{"compound": "AlP (100) (F4̄3m)/NdScO₃ (101) (Pnma) interface, lattice match 3", "method": "r2SCAN+rVV10 with HSE06 band edges", "remark": "4f levels left out", "valence offset (film less substrate) [eV]": 2.52, "conduction offset (film less substrate) [eV]": -1.33}
{"compound": "Sb₂Se₃ (100) (Pnma)/ZnSe (110) (F4̄3m) interface", "method": "r2SCAN+rVV10 with HSE06 band edges", "valence offset (film less substrate) [eV]": -0.115, "conduction offset (film less substrate) [eV]": -1.12}
{"compound": "Sr₃BiN (110) (Pm3̄m)/CdS (110) (F4̄3m) interface", "method": "r2SCAN+rVV10 with HSE06 band edges", "valence offset (film less substrate) [eV]": 1.86, "conduction offset (film less substrate) [eV]": 0.474}
{"compound": "Bi₂O₂Se (103) (I4/mmm)/InGaP₂ (100) (P4̄m2) [zincblende (110)] interface", "method": "r2SCAN+rVV10 with HSE06 band edges", "valence offset (film less substrate) [eV]": -0.662, "conduction offset (film less substrate) [eV]": -1.49}
{"compound": "R-3m NaScO2(0001) on P63/mmc MoS2(0001)", "method": "r2SCAN+rVV10 with HSE06 band edges", "valence offset (film less substrate) [eV]": 0.416, "conduction offset (film less substrate) [eV]": 4.76}
{"compound": "P-3m1 CaI2(0001) on P63/m Si3N4(0001)", "method": "r2SCAN+rVV10 with HSE06 band edges", "valence offset (film less substrate) [eV]": -1.68, "conduction offset (film less substrate) [eV]": -3.19}
{"compound": "Ca₃BN₃ (110) (P4/mmm)/Zn₂PN₃ (100) (Cmc2₁) interface", "method": "r2SCAN+rVV10 with HSE06 band edges", "valence offset (film less substrate) [eV]": 1.17, "conduction offset (film less substrate) [eV]": -1.75}
{"compound": "C2/c Nb2O5(100) on P63/mmc WS2(0001)", "method": "r2SCAN+rVV10 with HSE06 band edges", "valence offset (film less substrate) [eV]": -3.15, "conduction offset (film less substrate) [eV]": -0.547}